Formula & Space group & Method & Result \\
\hline
tetragonal MgCr₂Ir₃ & #123 & r2SCAN meta-GGA & abs. cross section per particle volume (small sphere in water, 400–700 nm) 11 μm²/μm³; abs. cross section per particle volume (small sphere in water, 700–1350 nm) 3.1 μm²/μm³ \\
tetragonal Mg₃₀CoFeO₃₂ & #123 & r²SCAN+U & Co local moment -2.57 μ_B; Fe local moment 3.45 μ_B \\